Calculated properties

Q: What does transition-state theory with Eckart tunneling on r2SCAN-D4//ωB97X-D3(BJ) give for the gas-phase proton-transfer reaction SiCl(CH3)3 + HI → SiClI(CH3)2 + CH4 (remark: the same calculation in ωB97M-V missed its lab check on rates)?
A: The log10 of the rate constant in cm³ molecule⁻¹ s⁻¹ (100 °C, high-pressure limit) is -32.4, the log10 of the rate constant in cm³ molecule⁻¹ s⁻¹ (200 °C, high-pressure limit) is -28.4, the log10 of the rate constant in cm³ molecule⁻¹ s⁻¹ (300 °C, high-pressure limit) is -25.7 and the log10 of the rate constant in cm³ molecule⁻¹ s⁻¹ (400 °C, high-pressure limit) is -23.9.

Task: estimate the transition-state theory with Eckart tunneling on ωB97M-V//ωB97X-D3(BJ) result for the gas-phase proton-transfer reaction TaBr2I3 + HI → TaBrI4 + HBr (remark: this method missed its lab check on rates).
Answer: log10 of the rate constant in cm³ molecule⁻¹ s⁻¹ (100 °C, high-pressure limit) -18.9, log10 of the rate constant in cm³ molecule⁻¹ s⁻¹ (200 °C, high-pressure limit) -17.8, log10 of the rate constant in cm³ molecule⁻¹ s⁻¹ (300 °C, high-pressure limit) -17.0 and log10 of the rate constant in cm³ molecule⁻¹ s⁻¹ (400 °C, high-pressure limit) -16.4

Q: What does transition-state theory with Eckart tunneling on PBE0-D3(BJ)//ωB97X-D3(BJ) give for the gas-phase abstraction Rh(EtCp)(CO)2 + Br → Rh(cyclo[C(CHCH3)CHCHCHCH])(CO)2 + HBr (remark: not checked against measurements; the pair may be trapped as a complex)?
A: The log10 of the rate constant in cm³ molecule⁻¹ s⁻¹ (100 °C, high-pressure limit) is -9.6, the log10 of the rate constant in cm³ molecule⁻¹ s⁻¹ (200 °C, high-pressure limit) is -9.6, the log10 of the rate constant in cm³ molecule⁻¹ s⁻¹ (300 °C, high-pressure limit) is -9.7 and the log10 of the rate constant in cm³ molecule⁻¹ s⁻¹ (400 °C, high-pressure limit) is -9.9.

Q: What does transition-state theory with Eckart tunneling on PBE0-D3(BJ)//ωB97X-D3(BJ) give for the gas-phase protolysis Pt(acac)2 + HN(CH3)2 → Pt(N(CH3)2)(acac) + Hacac (Hacac: acetylacetone (enol), acac: acetylacetonate) (remark: the same calculation in ωB97M-V missed its lab check on rates)?
A: The log10 of the rate constant in cm³ molecule⁻¹ s⁻¹ (100 °C, high-pressure limit) is -27.3, the log10 of the rate constant in cm³ molecule⁻¹ s⁻¹ (200 °C, high-pressure limit) is -24.5, the log10 of the rate constant in cm³ molecule⁻¹ s⁻¹ (300 °C, high-pressure limit) is -22.7 and the log10 of the rate constant in cm³ molecule⁻¹ s⁻¹ (400 °C, high-pressure limit) is -21.4.

Task: estimate the transition-state theory with Eckart tunneling on PW6B95-D3(BJ)//ωB97X-D3(BJ) result for the gas-phase protolysis SiBr2Cl2 + HCl → SiBrCl3 + HBr (remark: the same calculation in ωB97M-V missed its lab check on rates).
Answer: log10 of the rate constant in cm³ molecule⁻¹ s⁻¹ (100 °C, high-pressure limit) -35.4, log10 of the rate constant in cm³ molecule⁻¹ s⁻¹ (200 °C, high-pressure limit) -30.7, log10 of the rate constant in cm³ molecule⁻¹ s⁻¹ (300 °C, high-pressure limit) -27.6 and log10 of the rate constant in cm³ molecule⁻¹ s⁻¹ (400 °C, high-pressure limit) -25.4

Task: estimate the transition-state theory with Eckart tunneling on CCSD(T)//ωB97X-D3(BJ) result for the gas-phase ligand exchange Al(CH3)2Cl + BBr3 → Al(CH3)BrCl + BBr2CH3 (remark: not checked against measurements; its basis overbinds saddles with such heavy atoms, so the barrier is probably too low).
Answer: log10 of the rate constant in cm³ molecule⁻¹ s⁻¹ (100 °C, high-pressure limit) -17.7, log10 of the rate constant in cm³ molecule⁻¹ s⁻¹ (200 °C, high-pressure limit) -17.2, log10 of the rate constant in cm³ molecule⁻¹ s⁻¹ (300 °C, high-pressure limit) -16.8 and log10 of the rate constant in cm³ molecule⁻¹ s⁻¹ (400 °C, high-pressure limit) -16.5

Task: estimate the transition-state theory with Eckart tunneling on r2SCAN-D4//ωB97X-D3(BJ) (ωB97X-V for some structures) result for the gas-phase silylation Ni(tmeda)Cl2 + SiH2Cl2 → Ni(SiHCl2)(tmeda)Cl + HCl (tmeda: tetramethylethylenediamine) (remark: not checked against measurements; needs a change of spin, so may be far slower).
Answer: log10 of the rate constant in cm³ molecule⁻¹ s⁻¹ (100 °C, triplet path, high-pressure limit) -30.1, log10 of the rate constant in cm³ molecule⁻¹ s⁻¹ (200 °C, triplet path, high-pressure limit) -27.0, log10 of the rate constant in cm³ molecule⁻¹ s⁻¹ (300 °C, triplet path, high-pressure limit) -24.9 and log10 of the rate constant in cm³ molecule⁻¹ s⁻¹ (400 °C, triplet path, high-pressure limit) -23.5

Task: estimate the transition-state theory with Eckart tunneling on CCSD(T)//ωB97X-D3(BJ) result for the gas-phase proton-transfer reaction SiH(CH3)(NH2)2 + NH3 → SiH(NH2)3 + CH4 (remark: the same calculation in ωB97M-V missed its lab check on rates).
Answer: log10 of the rate constant in cm³ molecule⁻¹ s⁻¹ (100 °C, high-pressure limit) -38.5, log10 of the rate constant in cm³ molecule⁻¹ s⁻¹ (200 °C, high-pressure limit) -33.6, log10 of the rate constant in cm³ molecule⁻¹ s⁻¹ (300 °C, high-pressure limit) -30.3 and log10 of the rate constant in cm³ molecule⁻¹ s⁻¹ (400 °C, high-pressure limit) -27.9

Q: What does transition-state theory with Eckart tunneling on CCSD(T)//ωB97X-D3(BJ) give for the oxidative addition Pt(CH3)2(g) + HF(g) → PtH(CH3)2F(g) (remark: the same calculation in ωB97M-V missed its lab check on rates; may be far slower at low pressure; its basis overbinds saddles with such heavy atoms, so the barrier is probably too low)?
A: The log10 of the rate constant in cm³ molecule⁻¹ s⁻¹ (100 °C, high-pressure limit) is -20.6, the log10 of the rate constant in cm³ molecule⁻¹ s⁻¹ (200 °C, high-pressure limit) is -18.9, the log10 of the rate constant in cm³ molecule⁻¹ s⁻¹ (300 °C, high-pressure limit) is -17.8 and the log10 of the rate constant in cm³ molecule⁻¹ s⁻¹ (400 °C, high-pressure limit) is -17.0.

Q: What does transition-state theory with Eckart tunneling on PBE0-D3(BJ)//ωB97X-D3(BJ) give for the gas-phase oxygen transfer Rh(hfac)(CO) + N2O → RhO(hfac)(CO) + N2 (hfac: hexafluoroacetylacetonate) (remark: the same calculation in ωB97M-V missed its lab check on rates; needs a change of spin, so may be far slower; a far lower saddle may exist)?
A: The log10 of the rate constant in cm³ molecule⁻¹ s⁻¹ (100 °C, singlet path, high-pressure limit) is -22.8, the log10 of the rate constant in cm³ molecule⁻¹ s⁻¹ (200 °C, singlet path, high-pressure limit) is -20.8, the log10 of the rate constant in cm³ molecule⁻¹ s⁻¹ (300 °C, singlet path, high-pressure limit) is -19.4 and the log10 of the rate constant in cm³ molecule⁻¹ s⁻¹ (400 °C, singlet path, high-pressure limit) is -18.5.

Q: What does transition-state theory with Eckart tunneling on PBE0-D3(BJ)//ωB97X-D3(BJ) give for the gas-phase protolysis MoOF4 + (CH3)3CNH2 → MoO((CH3)3CNH)F3 + HF (remark: the same calculation in ωB97M-V missed its lab check on rates)?
A: The log10 of the rate constant in cm³ molecule⁻¹ s⁻¹ (100 °C, high-pressure limit) is -18.1, the log10 of the rate constant in cm³ molecule⁻¹ s⁻¹ (200 °C, high-pressure limit) is -17.4, the log10 of the rate constant in cm³ molecule⁻¹ s⁻¹ (300 °C, high-pressure limit) is -17.0 and the log10 of the rate constant in cm³ molecule⁻¹ s⁻¹ (400 °C, high-pressure limit) is -16.7.

Q: What does transition-state theory with Eckart tunneling on PBE0-D3(BJ)//ωB97X-D3(BJ) give for the abstraction reaction Ta(CH3)3Cl2 + OH → Ta(CH2)(CH3)2Cl2 + H2O in the gas phase (remark: not checked against measurements; overstated, as the saddle lies below the reactants; the pair may be trapped as a complex)?
A: The log10 of the rate constant in cm³ molecule⁻¹ s⁻¹ (100 °C, high-pressure limit) is -9.3, the log10 of the rate constant in cm³ molecule⁻¹ s⁻¹ (200 °C, high-pressure limit) is -9.7, the log10 of the rate constant in cm³ molecule⁻¹ s⁻¹ (300 °C, high-pressure limit) is -10.1 and the log10 of the rate constant in cm³ molecule⁻¹ s⁻¹ (400 °C, high-pressure limit) is -10.4.

Task: estimate the transition-state theory with Eckart tunneling on PW6B95-D3(BJ)//ωB97X-D3(BJ) result for the gas-phase protolysis SiH2ClN(CH3)2 + HCl → SiHCl2N(CH3)2 + H2 (remark: the same calculation in ωB97M-V missed its lab check on rates).
Answer: log10 of the rate constant in cm³ molecule⁻¹ s⁻¹ (100 °C, high-pressure limit) -30.3, log10 of the rate constant in cm³ molecule⁻¹ s⁻¹ (200 °C, high-pressure limit) -26.6, log10 of the rate constant in cm³ molecule⁻¹ s⁻¹ (300 °C, high-pressure limit) -24.2 and log10 of the rate constant in cm³ molecule⁻¹ s⁻¹ (400 °C, high-pressure limit) -22.4

Q: What does transition-state theory with Eckart tunneling on PW6B95-D3(BJ)//ωB97X-D3(BJ) give for the gas-phase ligand exchange Ni(dmap)2 + SiH(CH3)3 → NiH(dmap) + Si(CH3)3(OCH(CH2N(CH3)2)(CH3)) (dmap: 1-dimethylamino-2-propoxide) (remark: not checked against measurements; needs a change of spin, so may be far slower; another path, which needs no crossing of spins, may set the rate)?
A: The log10 of the rate constant in cm³ molecule⁻¹ s⁻¹ (100 °C, triplet path, high-pressure limit) is -20.9, the log10 of the rate constant in cm³ molecule⁻¹ s⁻¹ (200 °C, triplet path, high-pressure limit) is -19.6, the log10 of the rate constant in cm³ molecule⁻¹ s⁻¹ (300 °C, triplet path, high-pressure limit) is -18.8 and the log10 of the rate constant in cm³ molecule⁻¹ s⁻¹ (400 °C, triplet path, high-pressure limit) is -18.2.

Task: estimate the transition-state theory with Eckart tunneling on PW6B95-D3(BJ)//ωB97X-D3(BJ) result for the O-transfer channel of the gas-phase Pt(CH3)2(CO) + N2O reaction leading to PtO(CH3)2(CO) + N2 (remark: the same calculation in ωB97M-V missed its lab check on rates; a lower saddle may exist; a far lower saddle may exist).
Answer: log10 of the rate constant in cm³ molecule⁻¹ s⁻¹ (100 °C, high-pressure limit) -33.7, log10 of the rate constant in cm³ molecule⁻¹ s⁻¹ (200 °C, high-pressure limit) -29.3, log10 of the rate constant in cm³ molecule⁻¹ s⁻¹ (300 °C, high-pressure limit) -26.4 and log10 of the rate constant in cm³ molecule⁻¹ s⁻¹ (400 °C, high-pressure limit) -24.3

Q: What does transition-state theory with Eckart tunneling on PBE0-D3(BJ)//ωB97X-D3(BJ) give for ligand exchange between Ti(CH3)Cl3 and SiH3N(CH3)2 to give Ti(N(CH3)2)Cl3 and SiH3CH3 in the gas phase (remark: not checked against measurements)?
A: The log10 of the rate constant in cm³ molecule⁻¹ s⁻¹ (100 °C, high-pressure limit) is -24.8, the log10 of the rate constant in cm³ molecule⁻¹ s⁻¹ (200 °C, high-pressure limit) is -23.2, the log10 of the rate constant in cm³ molecule⁻¹ s⁻¹ (300 °C, high-pressure limit) is -22.1 and the log10 of the rate constant in cm³ molecule⁻¹ s⁻¹ (400 °C, high-pressure limit) is -21.4.

Q: What does transition-state theory with Eckart tunneling on ωB97M-V//ωB97X-D3(BJ) give for the bimolecular gas-phase insertion step GeH2 + SiHCl3 → GeH3SiCl3 (remark: this method missed its lab check on rates; a lower saddle may exist; overstated, as the saddle lies below the reactants; may be far slower at low pressure)?
A: The log10 of the rate constant in cm³ molecule⁻¹ s⁻¹ (100 °C, high-pressure limit) is -13.7, the log10 of the rate constant in cm³ molecule⁻¹ s⁻¹ (200 °C, high-pressure limit) is -13.7, the log10 of the rate constant in cm³ molecule⁻¹ s⁻¹ (300 °C, high-pressure limit) is -13.6 and the log10 of the rate constant in cm³ molecule⁻¹ s⁻¹ (400 °C, high-pressure limit) is -13.6.

Q: What does transition-state theory with Eckart tunneling on r2SCAN-D4//ωB97X-D3(BJ) give for the gas-phase reaction NH3 + SiCl(OSiH3)3 → HCl + Si(NH2)(OSiH3)3 (second reactant: a molecular model of a chloride; surface modeled: silica) (remark: not checked against measurements)?
A: The log10 of the rate constant in cm³ molecule⁻¹ s⁻¹ (100 °C, high-pressure limit) is -20.1, the log10 of the rate constant in cm³ molecule⁻¹ s⁻¹ (200 °C, high-pressure limit) is -18.9, the log10 of the rate constant in cm³ molecule⁻¹ s⁻¹ (300 °C, high-pressure limit) is -18.0 and the log10 of the rate constant in cm³ molecule⁻¹ s⁻¹ (400 °C, high-pressure limit) is -17.4.

Task: estimate the transition-state theory with Eckart tunneling on r2SCAN-D4//ωB97X-D3(BJ) result for the gas-phase abstraction Sc(Me-amd)3 + CH3 → Sc(CH3NC(CH3)NCH2)(Me-amd)2 + CH4 (Me-amd: N,N'-dimethylacetamidinate) (remark: not checked against measurements).
Answer: log10 of the rate constant in cm³ molecule⁻¹ s⁻¹ (100 °C, high-pressure limit) -14.4, log10 of the rate constant in cm³ molecule⁻¹ s⁻¹ (200 °C, high-pressure limit) -14.2, log10 of the rate constant in cm³ molecule⁻¹ s⁻¹ (300 °C, high-pressure limit) -14.0 and log10 of the rate constant in cm³ molecule⁻¹ s⁻¹ (400 °C, high-pressure limit) -13.8

Q: What does transition-state theory with Eckart tunneling on PBE0-D3(BJ)//ωB97X-D3(BJ) give for the oxidative addition IrCl(CO)2(g) + CH3OH(g) → IrH(CH3O)Cl(CO)2(g) (remark: the same calculation in ωB97M-V missed its lab check on rates; may be far slower at low pressure; the pair may be trapped as a complex)?
A: The log10 of the rate constant in cm³ molecule⁻¹ s⁻¹ (100 °C, high-pressure limit) is -19.7, the log10 of the rate constant in cm³ molecule⁻¹ s⁻¹ (200 °C, high-pressure limit) is -18.7, the log10 of the rate constant in cm³ molecule⁻¹ s⁻¹ (300 °C, high-pressure limit) is -17.9 and the log10 of the rate constant in cm³ molecule⁻¹ s⁻¹ (400 °C, high-pressure limit) is -17.4.

Q: What does transition-state theory with Eckart tunneling on CCSD(T)//ωB97X-D3(BJ) give for the gas-phase ligand exchange AlH(CH3)2 + SiCl(CH3)3 → AlH(CH3)Cl + Si(CH3)4 (remark: not checked against measurements)?
A: The log10 of the rate constant in cm³ molecule⁻¹ s⁻¹ (100 °C, high-pressure limit) is -29.2, the log10 of the rate constant in cm³ molecule⁻¹ s⁻¹ (200 °C, high-pressure limit) is -26.3, the log10 of the rate constant in cm³ molecule⁻¹ s⁻¹ (300 °C, high-pressure limit) is -24.4 and the log10 of the rate constant in cm³ molecule⁻¹ s⁻¹ (400 °C, high-pressure limit) is -23.0.

Q: What does transition-state theory with Eckart tunneling on ωB97M-V//ωB97X-D3(BJ) give for the gas-phase proton-transfer reaction GeHF3 + HF → GeF4 + H2 (remark: this method missed its lab check on rates)?
A: The log10 of the rate constant in cm³ molecule⁻¹ s⁻¹ (100 °C, high-pressure limit) is -34.0, the log10 of the rate constant in cm³ molecule⁻¹ s⁻¹ (200 °C, high-pressure limit) is -29.6, the log10 of the rate constant in cm³ molecule⁻¹ s⁻¹ (300 °C, high-pressure limit) is -26.7 and the log10 of the rate constant in cm³ molecule⁻¹ s⁻¹ (400 °C, high-pressure limit) is -24.6.

Task: estimate the transition-state theory with Eckart tunneling on r2SCAN-D4//ωB97X-D3(BJ) result for the gas-phase ligand exchange MoCp2Cl2 + SiH3N(CH3)2 → Mo(N(CH3)2)Cp2Cl + SiH3Cl (remark: not checked against measurements; part of the path wasn't followed, so the barrier may be higher).
Answer: log10 of the rate constant in cm³ molecule⁻¹ s⁻¹ (100 °C, high-pressure limit) -36.9, log10 of the rate constant in cm³ molecule⁻¹ s⁻¹ (200 °C, high-pressure limit) -32.7, log10 of the rate constant in cm³ molecule⁻¹ s⁻¹ (300 °C, high-pressure limit) -30.0 and log10 of the rate constant in cm³ molecule⁻¹ s⁻¹ (400 °C, high-pressure limit) -28.1

Q: What does transition-state theory with Eckart tunneling on PBE0-D3(BJ)//ωB97X-D3(BJ) give for the gas-phase ligand transfer Cu(acac)2 + SiCl4 -> Cu(acac)Cl + SiCl3OC(CH3)(CHC(CH3)(O)) (acac: acetylacetonate) (remark: not checked against measurements)?
A: The log10 of the rate constant in cm³ molecule⁻¹ s⁻¹ (100 °C, high-pressure limit) is -22.2, the log10 of the rate constant in cm³ molecule⁻¹ s⁻¹ (200 °C, high-pressure limit) is -20.8, the log10 of the rate constant in cm³ molecule⁻¹ s⁻¹ (300 °C, high-pressure limit) is -19.9 and the log10 of the rate constant in cm³ molecule⁻¹ s⁻¹ (400 °C, high-pressure limit) is -19.2.